Computed values

Na3Ag2F5 (space group Immm), O substituting for F (site 1 of 3), 10% O by PBE → net μ_spin per cell 0.998 μ_B, largest atomic spin magnetic moment 0.266 μ_B